Simulation summary

Task: estimate the r2SCAN+rVV10 result for a surface Co atom (bonded to 7 Si, and to Si of the adsorbate; 0.5 Å below the adsorbate-free surface's top heavy atom) beside reacted SiH3(NEt2) (split into C4H12NSi (on Co and Si) and H (on Co and Si)) on bare CoSi2(111), ending in a Si-Co-Si trilayer (coverage 0.91 per nm²) (remark: other products may be lower).
Answer: length of the shortest cobalt–silicon bond 2.22 Å, maximum Co–Si bond length 2.43 Å and cobalt–silicon bond distance to the adsorbate 2.25 Å